First-principles data

Within r²SCAN with HSE06 band edges, F on O's site in Mg2Ti3O8 in P63mc (site 6c at 0.16 0.84 0.27, in the growth that favours it most) (remark: further charges may be stable) is found to have an E<sub>form</sub> at the VBM (q = +1) of -3.56 eV and an E<sub>form</sub> at the VBM (q = 0) of 0.00 eV. Br on Se's site in spinel MgSc2Se4 in Fd-3m (in the growth that favours it most) was studied in r²SCAN with HSE06 band edges, where its defect formation energy E^f for a mid-gap Fermi level equals -0.27 eV.